DFT results

(001) FeB-type titanium monosilicide surface (Pnma), t_film = 10.0 Å
functional: GGA-PBE
mean nearest-neighbour distance: 2.468 Å
film thickness (nucleus to nucleus): 9.194 Å
minimum interatomic distance: 2.381 Å

(010) CaHfSi₂ surface (Amm2), t_film = 8.0 Å
functional: DFT-LDA
mean nearest-neighbour distance: 2.592 Å
film thickness (nucleus to nucleus): 6.739 Å
minimum interatomic distance: 2.367 Å

ordered AlTe₀.₅Se₀.₅ (R3m), isolated sheet, 1L
functional: PBE+D3(BJ)
mean nearest-neighbour distance: 2.551 Å
geometric thickness (center to center of the outermost atoms): 5.019 Å
lattice parameter a: 3.903 Å

Pd3PtTe4 (P-3m1), (10-10) surface, 3.6 Å film
functional: GGA-PBEsol
mean nearest-neighbour distance: 2.693 Å
film thickness (nucleus to nucleus): 1.984 Å
minimum interatomic distance: 2.688 Å

L10 AuCu (P4/mmm), (110) surface, 10.1 Å film
functional: GGA-PBE
mean nearest-neighbour distance: 2.708 Å
film thickness (nucleus to nucleus): 8.066 Å
minimum interatomic distance: 2.675 Å

(311) fluorite-type cobalt disilicide surface (Fm3̄m), t_film = 4.8 Å
functional: GGA-PBEsol
mean nearest-neighbour distance: 2.256 Å
film thickness (nucleus to nucleus): 3.739 Å
minimum interatomic distance: 2.234 Å

(112̄0) In₂CS surface (P3m1), t_film = 3.8 Å
functional: GGA-PBEsol
mean nearest-neighbour distance: 2.193 Å
film thickness (nucleus to nucleus): 2.179 Å
minimum interatomic distance: 2.101 Å

(110) TiNbSi₄ surface (F222), t_film = 8.3 Å
functional: GGA-PBE
mean nearest-neighbour distance: 2.513 Å
film thickness (nucleus to nucleus): 7.739 Å
minimum interatomic distance: 2.452 Å

ordered Mg₀.₂₅Cd₀.₇₅I₂, isolated sheet
functional: GGA-PBE
mean nearest-neighbour distance: 2.991 Å
geometric thickness (center to center of the outermost atoms): 3.448 Å
lattice parameter a: 8.605 Å
mean interatomic distance between cadmium and its 6 nearest neighbouring atoms: 3.032 Å
mean interatomic distance between magnesium and its 6 nearest neighbouring atoms: 2.968 Å

(100) WMnAs surface (P4/nmm), t_film = 7.5 Å
functional: GGA-PBE
remark: doubtful
mean nearest-neighbour distance: 2.475 Å
film thickness (nucleus to nucleus): 6.082 Å
minimum interatomic distance: 2.401 Å

(100) CoPd₃Ni₂ surface (C2/m), t_film = 12.8 Å
functional: DFT-LDA
mean nearest-neighbour distance: 2.504 Å
film thickness (nucleus to nucleus): 10.84 Å
minimum interatomic distance: 2.447 Å

(112̄0) ordered In₀.₅Ga₀.₅P surface (P3m1), t_film = 4.0 Å
functional: GGA-PBE
mean nearest-neighbour distance: 2.365 Å
film thickness (nucleus to nucleus): 2.636 Å
minimum interatomic distance: 2.314 Å